Calculated properties

HSE06 hybrid DFT gives orthorhombic BaBr<sub>4</sub>Tl<sub>2</sub> (Pmmn, #59) a theoretical electronic band gap of 2.59 eV. r2SCAN meta-GGA gives tetragonal AsHgKRu (P4/nmm, #129) a V/N of 26.1 Å³/atom. r2SCAN meta-GGA predicts that L12 GaPt<sub>3</sub> has a magnetic moment of 0.00 Bohr magnetons per atom. DFT (PBE) gives LiPt2Bi3 (Fmm2) a magnetic moment of 0.00 Bohr magnetons per atom.